Calculated properties

DFT-r2SCAN run on Ga1 Rh2 Sc3 [P4/mmm, tetragonal] finished: mean Bader atomic volume of scandium = 10.7 Å³, mean Bader atomic volume of rhodium = 24.0 Å³, mean Bader atomic volume of gallium = 23.6 Å³
r²SCAN+rVV10 run on C15H12O5 [P-1] finished: mean Bader atomic volume of carbon = 9.2 Å³, mean Bader atomic volume of hydrogen = 6.1 Å³, mean Bader atomic volume of oxygen = 14.7 Å³
r²SCAN+rVV10 run on Cl6 Na2 Rb1 Y1 [R3, rhombohedral] finished: mean Bader atomic volume of rubidium = 28.2 Å³, mean Bader atomic volume of sodium = 9.3 Å³, mean Bader atomic volume of yttrium = 14.2 Å³, mean Bader atomic volume of chlorine = 35.9 Å³
DFT-r2SCAN run on Al2 Zr1 [P63/mmc, hexagonal] finished: mean Bader atomic volume of zirconium = 17.5 Å³, mean Bader atomic volume of aluminum = 17.6 Å³